{"compound": "(0001) face of SiC (4H polytype) bearing one OH per uppermost Si atom", "system": "surface O atom (bonded to Si; accepting 2 H bonds from O; level with the adsorbate-free surface's top heavy atom) beside reacted 1,3-dimethylimidazol-2-ylidene (turned into C5H9N2 (with H from the slab, with no bond to the surface)), 1.02 nm⁻² coverage", "method": "HSE06 ΔSCF on r²SCAN+rVV10 geometries", "remark": "an idealized termination; other products may be lower", "O 1s BE (vs. E_vac of the adsorbate-free surface, one-point calibration to experiment) [eV]": 533.96}
{"compound": "freestanding (001)-oriented tetragonal ZrO2 (P42/nmc) thin film with a thickness of 6 cation layers", "system": "indices based on a 3.6 × 3.6 × 5.2 Å unit cell, bare surfaces", "method": "r²SCAN+rVV10", "remark": "not checked against measurements", "average bond length in cation layer 1 from the surface (averaged over both surfaces) [angstrom]": 2.054, "average bond length in cation layer 2 from the surface (averaged over both surfaces) [angstrom]": 2.117, "average bond length in cation layer 3 from the surface (averaged over both surfaces) [angstrom]": 2.137}
{"compound": "Si", "system": "interstitial Li atom (Li_i), q = +1, no scattering by free electrons or holes", "method": "HSE06 (partly with r²SCAN force constants) + T-matrix and Boltzmann transport", "remark": "the same calculation in r2SCAN missed its lab check on dopants that give free carriers", "defect concentration nd that lowers κL by 10% at 300 K [per cm³]": 5.3e+19}
{"compound": "(101) surface of α-cristobalite SiO2 with 4.9 Q³ silanols/nm²", "system": "band of the rock of CH2 bonded to two C (mixed with the rock of CH3 bonded to C; one mode per cell) at the reacting site after the step O-H* + Ru(EtCp)(dmpd) → O-Ru(EtCp)* + Hdmpd (dmpd = 2,4-dimethylpentadienyl), simulation cell of 1.6 nm²", "method": "rev-vdW-DF2", "remark": "not checked against measurements; the product may have lower forms", "IIR per cell (E ⊥ surface) [km/mol]": 3.8}
{"compound": "the gas-phase dissociation ZrCl3Br → ZrCl3 + Br", "method": "B2GP-PLYP-D3(BJ)//ωB97X-D3(BJ)", "remark": "not checked against measurements", "bond dissociation energy (BDE) at 0 K [eV]": 4.31}
{"compound": "the reaction COOH* → COH* + O* on Rh(211)", "method": "r²SCAN+rVV10//rev-vdW-DF2", "remark": "not checked against measurements; the slab's lower magnetic state isn't used", "reaction energy with each species adsorbed separately [eV]": 0.03}
{"compound": "non-crystalline InGaZnO4 formed by cooling at 3 kelvin per picosecond", "system": "O atom (bonded to 1 In, 2 Ga and 1 Zn; to 1 In, 1 Ga and 1 Zn without the defect; 3.43 Å from the defect) at an O vacancy (charge +2; the missing O was bonded to 3 In; nearest metals In at 2.2 Å, In at 2.3 Å, In at 2.4 Å, Zn at 2.8 Å and Ga at 3.4 Å)", "method": "DFT (r2SCAN)", "remark": "such values missed their lab check; a learned potential made the glass; includes a lasting rearrangement of the glass", "¹⁷O quadrupolar coupling constant C_Q [MHz]": 3.05, "η (EFG)": 0.73}
{"compound": "amorphous mixed oxide of indium, gallium and zinc in the atomic proportions 4:2:3", "system": "O atom (neighbours Ga at 1.94 Å (which has 5 O), Ga at 2.00 Å (5 O), In at 2.18 Å (5 O), In at 2.22 Å (6 O)), quenched sample no. 1, free of defects, convolved with a 1 eV broadening function, energies calibrated on the observed peak of ZnO", "method": "r²SCAN with half a core hole", "remark": "not checked against measurements; a learned potential made the glass", "O K-edge absorption intensity at the top of peak 1 of 4 (as a cross section) [Mb]": 0.84, "O K-edge absorption cross section at the 2nd of 4 peaks [Mb]": 0.95, "maximum cross-section of the 3rd of 4 peaks in the O K-edge absorption spectrum [Mb]": 1.08, "photoabsorption cross-section σ at O K-edge peak 4 of 4 [Mb]": 0.43}